DFT results

Calculations on Al3InP2Sb2 in P3m1, trigonal with SevenNet-l3i5 (machine-learned potential) (remark: without LO-TO splitting) yield an ω_max(Γ) of 420 cm-1.